When Hg$_{2}$La in P6/mmm ((0001) in-plane biaxial strain of -3%) is calculated with PBEsol (remark: doubtful), the strain-induced change in total energy is 18.62 meV per atom. We ran PET-OMat-S (machine-learned potential) on ordered AuGaSe$_{0.5}$Te$_{1.5}$ in Pmm2 (at 4.5 GPa) and found that its V/N is 22.5 Å^3/atom. When CuPt-ordered GaP$_{0.5}$As$_{0.5}$ is calculated with PET-OMat-S (machine-learned potential), the V/N is 22.3 Å^3/atom. When Mg2Cd2SeTe3 in Fmm2 (+2.4% biaxial strain in the (001) plane) is calculated with PBEsol (remark: doubtful), the average high-frequency dielectric constant is 6.863 and the static refractive index n(0) averaged over directions is 2.620.